[optB88-vdW//r²SCAN+rVV10] amorphous HfO2 with 6.7 OH per nm², reaction [C4H9S]* + GaMe3 → Me* + [C4H9S]GaMe2 (GaMe3 = trimethylgallium) at a full inhibitor layer of butanethiol (bound by BuSH + OH* → C4H9S* + H2O; 3.3 per nm²), 1.19 nm² cell (remark: not checked against measurements; one patch of a glass that a learned potential made): reaction energy from the separated reactants to the separated products = 0.89 eV